Task: estimate the r²SCAN result for Ga3IrCo2 [P4/mmm].
Answer: largest on-site spin moment (sphere-integrated) 0.79 Bohr magnetons

Task: estimate the r²SCAN result for Mg3ScY4 [P4/mmm].
Answer: largest on-site spin moment (sphere-integrated) 0.28 Bohr magnetons

Task: estimate the r²SCAN result for TiPdTeO6 [P-31c].
Answer: largest on-site spin moment (sphere-integrated) 1.35 Bohr magnetons, average spin splitting in the highest 1 eV of occupied states 0.010 eV, avg. spin splitting (CBM to CBM + 1 eV) 0.013 eV and total energy of the lowest non-AM ordering minus that of the lowest AM ordering 6.3 meV per magnetic atom

Q: What does r²SCAN give for Chevrel-type Mo6NpSe8?
A: The largest on-site spin moment (sphere-integrated) is 3.74 Bohr magnetons.